formula & space group & system & measured & functional & remark & result \\
\hline
CaMgLaGa & F-43m & - & - & vdW-DF-C09 & - & N(E) within ~0.2 eV of E$_F$ 0.560 states/eV per atom; mean magnitude of the group velocity on the Fermi surface 3.628 10⁵ m/s \\
Pd & - & -1.6% equibiaxial strain in (110) & unstrained Pd (Fm-3m): plasma energy = 6.5 eV (crystalline, Drude fit) & AM05 & - & N(E) within ~0.2 eV of E$_F$ 2.130 states/eV per atom; mean magnitude of the group velocity on the Fermi surface 3.083 10⁵ m/s; orientationally averaged unscreened plasma frequency 7.655 eV; product of resistivity and electron mean free path, averaged over directions 4.004 10⁻¹⁶ Ω m²; energy difference ΔE with respect to the unstrained lattice 5.857 meV/atom; mean in-plane stress (negative in compression) -4.058 GPa \\
C15 Laves phase TaV$_2$ & - & - & - & DFT-HSE06 & - & N(E) within ~0.2 eV of E$_F$ 1.312 states/eV per atom \\
cubic Ni1 Si2 & No. 225 & -1.5% equibiaxial strain in (110) & - & HISS & - & N(E) within ~0.2 eV of E$_F$ 0.216 states/eV per atom; mean magnitude of the group velocity on the Fermi surface 7.554 10⁵ m/s; energy difference ΔE with respect to the unstrained lattice 3.148 meV/atom; mean in-plane stress (negative in compression) -3.638 GPa \\
monoclinic ordered SrNiRuSi$_{1.5}$Ge$_{0.5}$ & No. 5 & - & - & DFT-HSE06 & - & N(E) within ~0.2 eV of E$_F$ 0.242 states/eV per atom \\
cubic Ga1 Pd7 & No. 225 & - & - & DFT-r2SCAN & - & N(E) within ~0.2 eV of E$_F$ 1.287 states/eV per atom \\
tetragonal Fe1 La1 Mn1 Pb2 & No. 119 & - & - & LAK & not the ground state & N(E) within ~0.2 eV of E$_F$ 0.532 states/eV per atom; DOS spin polarization near E$_F$ -56.20 %; maximum local spin moment 4.040 Bohr magnetons \\
LiCu2P2 & I4/mmm & - & - & DFT-PBEsol & - & N(E) within ~0.2 eV of E$_F$ 0.189 states/eV per atom; G$_{Hill}$ 40.19 GPa; isotropic Young's modulus in the Voigt–Reuss–Hill (VRH) scheme 106.7 GPa; elastic stiffness coefficient c$_{11}$ 169.5 GPa; elastic stiffness coefficient c$_{12}$ 42.42 GPa; elastic stiffness coefficient c$_{13}$ 74.39 GPa \\